Simulation summary

LaAu(001) surface (No. 62), 5.9 Å film; PBEsol; surface energy: 1.09 J/m²
Ti2WAl(110) surface (No. 123), 4.6 Å film; HSE06 (remark: doubtful: it includes the strain energy of another functional's geometry); surface energy: 2.44 J/m²
Ba2YNbO6 (Fm-3m), (110) surface, 5.9 Å film; r²SCAN; surface energy: 1.35 J/m²
Fe3Al2B2(110) surface (No. 65), 14.2 Å film; SevenNet-l3i5 (machine-learned potential); surface energy: 2.74 J/m²
TaMo2CN2 (P-6m2), (11-20) surface, 4.3 Å film; r2SCAN+SOC (remark: doubtful: it includes the strain energy of another functional's geometry); surface energy: 3.18 J/m²
Y2Ti2O5S2 (I4/mmm), (101) surface, 11.1 Å film; HSE06; surface energy: 1.00 J/m²
Zr2N(110) surface (No. 141), 7.9 Å film; r²SCAN; surface energy: 2.41 J/m²
CdSn4Se5(100) surface (No. 87), 4.7 Å film; PET-MAD-S 1.6 (machine-learned potential); surface energy: 0.33 J/m²
SrHOI(010) surface (No. 62), 4.2 Å film; PBEsol+D3(BJ) (remark: doubtful: it includes the strain energy of another functional's geometry); surface energy: 0.53 J/m²
SrCo4Ge6 (I-42m), (001) surface, 8.5 Å film; SevenNet-0 (machine-learned potential); surface energy: 0.72 J/m²
MgLaAg2(10-10) surface (No. 194), 8.3 Å film; r²SCAN; surface energy: 1.09 J/m²
Ta5Ru3(110) surface (No. 123), 4.5 Å film; HSE06 (remark: doubtful: it includes the strain energy of another functional's geometry); surface energy: 2.61 J/m²
Y2Ni2Ga(010) surface (No. 71), 10.6 Å film; HSE06 (remark: doubtful: it includes the strain energy of another functional's geometry); surface energy: 1.40 J/m²
ZrSnTe4(110) surface (No. 74), 11.2 Å film; MACE-MPA-0 (machine-learned potential); surface energy: 0.17 J/m²
Nb5In (P4/mmm), (101) surface, 9.6 Å film; HISS (remark: doubtful: it includes the strain energy of another functional's geometry); surface energy: 2.35 J/m²
ZrPt6Zn5(010) surface (No. 65), 18.0 Å film; PBEsol; surface energy: 1.87 J/m²
Sc3Se2S(001) surface (No. 71), 17.1 Å film; PBEsol; surface energy: 0.79 J/m²
PtPdTe2Se2(010) surface (No. 14), 16.3 Å film; LDA (remark: doubtful: it includes the strain energy of another functional's geometry); surface energy: 0.64 J/m²
InGa3Al2As6 (C2), (100) surface, 6.1 Å film; PET-OMat-S (machine-learned potential); surface energy: 0.64 J/m²
SrTiO3(10-11) surface (No. 148), 4.4 Å film; r2SCAN+D3(BJ); surface energy: 0.88 J/m²
BaZrF6(110) surface (No. 67), 6.3 Å film; MACE-MPA-0+D3(BJ) (machine-learned potential); surface energy: 0.49 J/m²
HgZn2S2Se(11-20) surface (No. 156), 7.9 Å film; r²SCAN; surface energy: 0.33 J/m²
La2Ni3(110) surface (No. 64), 8.8 Å film; PET-OMat-S (machine-learned potential); surface energy: 0.92 J/m²
Hf2RuAu6(001) surface (No. 12), 6.2 Å film; r²SCAN; surface energy: 1.56 J/m²